Crystal	Symmetry	Case	Theory	Remark	Result	experimental value
AlB2-type HfB2	P6/mmm	+0.8% biaxial strain in the (0001) plane	LDA	-	N(E) within ~0.2 eV of E_F 0.103 states/eV per atom; E_strain 2.398 meV atom⁻¹; mean in-plane normal stress in the tension-positive convention 4.957 GPa	-
MgTi2O4	Fd-3m	-1.6% biaxial strain parallel to (001)	PBEsol	-	average volume per atom 10.6 Å³ per atom	-
Sb10S3	R-3m	-	PBE+D3(BJ)	-	average volume per atom 27.0 Å³ per atom	-
Cs4CdNi3F12	R-3m	+2.4% biaxial strain in the (0001) plane	PBEsol	doubtful	m_e* 6.85 m_e	-
GeNbCSn	Pmm2	under 4.5 GPa pressure	PBEsol	-	N(E) within ~0.2 eV of E_F 0.490 states/eV per atom; mean carrier speed at the Fermi energy 4.416 10⁵ m/s	-
CsKH6SnO6	R3	+1% biaxial strain parallel to (0001)	r2SCAN	doubtful	hole effective mass m_h* harmonically averaged over directions 4.129 m_e	-
Pt2Ni2SiGe3	Pm	-	MACE-MPA-0 (machine-learned potential)	-	average volume per atom 15.0 Å³ per atom	-
CdSiN2	P3m1	-	PBEsol	-	average volume per atom 12.1 Å³ per atom	-
Zn2SO4	P2/c	-	PBEsol	doubtful: it includes the strain energy of another functional's geometry	E_f -1.22 eV/atom	-
InTaO4	P-4m2	-	SevenNet-0 (machine-learned potential)	-	E_f -2.22 eV/atom	-
LuNi5	P6/mmm	-	RPBE	-	net magnetization 0.28 μB per atom	-
Nb2W2SSe7	Pm	-	PBE	-	calculated E_gap 0.00 eV	-
Hf3ZrO8	Pmm2	+3% biaxial strain in the (010) plane, other dimensions held	r²SCAN+rVV10	-	E_strain 24.66 meV atom⁻¹; mean in-plane normal stress in the tension-positive convention 10.70 GPa	-
Ni3Cu3In2	Pmm2	-	LDA	-	average volume per atom 12.7 Å³ per atom	-
Fe2CoNi	Cm	-	EAM (force field)	-	average volume per atom 11.3 Å³ per atom	-
MgZnO2	C2/m	-	r2SCAN	-	average distance from the Zn site to its 6 nearest neighbors 2.141 Å	-
face-centered cubic Mg	-	-	PET-MAD-S 1.6 (machine-learned potential)	-	bulk elastic modulus 38 GPa	Mg (phase not stated): bulk modulus 36.4 GPa (140 K)
In2GaSb3	I-4m2	-	PET-OMAD-S (machine-learned potential)	-	average volume per atom 32.5 Å³ per atom	-
SiCO4	P2	-3.6% biaxial strain in (010), no Poisson relaxation	PBEsol	-	calculated direct gap E_g,dir 6.853 eV	-
Zr2Co2In	P4/mbm	+3% axial strain in the [100] direction	PBEsol	-	average volume per atom 16.6 Å³ per atom	-
CuPt-ordered Ga2PAs	-	+2.25% biaxial strain parallel to (0001)	RPBE	-	softest optical mode frequency at q = 0 (negative if unstable) 69.45 cm⁻¹	-
TaNbN2	Imm2	Imm2-ordered, unlike-pair fraction 58%	PET-OMat-S (machine-learned potential)	-	bulk elastic modulus 332 GPa	-
B2NP	Cmm2	-	PBE+D3(BJ)	-	softest optical mode frequency at q = 0 (negative if unstable) 69.00 cm⁻¹	-
TaWVP3	Cm	-	LAK	doubtful: it includes the strain energy of another functional's geometry	E_f -0.68 eV/atom	-
FeOF	Pmn2_1	-1.2% biaxial strain parallel to (001)	LDA	-	net magnetization 0.00 μB per atom	-
Cu2MnPbS4	I-42m	-	MACE-MPA-0 (machine-learned potential)	without LO-TO splitting	top zone-centre optical mode 311 cm⁻¹	-
MgHgTe2	P3m1	-	PBE	-	calculated direct gap E_g,dir 0.231 eV	-
HfSi2	P6/mmm	-	r2SCAN	-	N(E) within ~0.2 eV of E_F 0.492 states/eV per atom; mean carrier speed at the Fermi energy 7.849 10⁵ m/s; E − E(Fddd) 355.0 meV atom⁻¹	-
FeCoPd	P3m1	-	PBEsol	-	E_f 0.10 eV/atom	-
GaInN2	R-3m	-	PET-MAD-S 1.6 (machine-learned potential)	-	E_f -0.02 eV/atom	-
WSTe	R3m	-	HSE06@PBE	-	calculated E_gap 0.89 eV	-
K2BrI	P4/mmm	-	LDA	doubtful	hole effective mass m_h* harmonically averaged over directions 0.904 m_e	-